Calculated properties

Compound & Space group & System & Functional & Remark & Result \\
\hline
mercury–lead neutral-atom pair in isolation & - & lowest-lying electronic state obtained & scalar-relativistic r²SCAN & - & highest occupied orbital energy (0.45 Å apart) -4.51 eV; highest occupied orbital energy (0.5 Å apart) -3.47 eV; highest occupied orbital energy (0.6 Å apart) -2.98 eV; highest occupied orbital energy (0.7 Å apart) -3.76 eV; highest occupied orbital energy (0.8 Å apart) -4.55 eV; highest occupied orbital energy (0.9 Å apart) -5.93 eV \\
oxygen vacancy in 1:3:6 amorphous In-Ga-Zn oxide (In:Ga:Zn cation ratio) & - & 154-atom supercell, sample 4, E$_{F}$ at the CBM, referenced to ½O$_{2}$ & DD-PBE0 & a learned potential made the glass; not checked against measurements; corrected for the glass's own relaxation & lowest formation energy plus long-range migration barrier (charge +2) 4.87 eV \\
beryllium–cesium neutral-atom pair in isolation & - & spin treatment: unrestricted, state: lowest found & scalar-relativistic LDA & unlike r2SCAN's & net number of unpaired spins (0.2 Å apart) 1; net number of unpaired spins (0.25 Å apart) 1; net number of unpaired spins (2 Å apart) 1 \\
amorphous oxide with a metal composition of In:Ga:Zn = 2:1:2 & - & O atom (bonded to 1 Ga and 3 Zn; 3.31 Å from the defect) at an O vacancy (charge +2; the missing O was bonded to 2 In and 1 Zn; nearest metals In at 2.1 Å, In at 2.4 Å, Zn at 2.7 Å, Ga at 3.1 Å and Zn at 3.4 Å) & LAK on r²SCAN geometries & such values missed their lab check; a learned potential made the glass & quadrupole coupling C_Q of ¹⁷O -1.36 MHz \\
beta-gallium oxide & C2/m & nitrogen–carbon defect pair (N$_\text{O}$–C$_\text{O}$), charge +3, at a 3-fold site of O, C1 symmetry, atom: the defect's C, with 1 N, 1 O and 1 Ga as neighbours & r2SCAN & the structure may be metastable in r2SCAN & on-site force constant (stiffest axis, with all other atoms held) 61.1 eV/Å²; on-site force constant (middle axis, with all other atoms held) 33.7 eV/Å²; on-site force constant (softest axis, with all other atoms held) 12.6 eV/Å² \\
In in place of one Rh atom 4.3 Å below the Rh(111) surface & - & - & RPBE on rescaled rev-vdW-DF2 geometries & the same calculation in rev-vdW-DF2 missed its lab check on pure metals & substitution energy (In taken from gaseous InH3 minus 3/2 H2, Rh returned to solid Rh) -1.75 eV \\
Al$_{3}$Ti(110)-Al surface carrying an atomic N adlayer & - & in-plane cell area 1.4 nm² & r²SCAN+rVV10//rev-vdW-DF2 & not checked against measurements & mean formation energy per adsorbate (0.7 per nm², against N2(g)) -1.39 eV \\
amorphous organosilicate dielectric (SiCOH) with a CH$_{2}$ bridge fraction of 0.25 (model composition Si$_{32}$C$_{16}$O$_{48}$H$_{32}$) & - & reaction Si-O + H2O → Si-OH + H-O of one molecule with one Si-O bond, attack on Si bonded to 2 O and 2 C, cleaving one typical 1.63 Å bond to O that bridges 2 Si at 145° & r²SCAN on r²SCAN+rVV10 geometries & barely checked against measurements; the glass is a bond-switching model; probably about 0.2 eV too low, to judge by coupled cluster on molecules & transition-state energy (relative to the free gas and the empty glass) 1.60 eV; activation barrier (from the molecule's lowest state beside the bond) 1.99 eV \\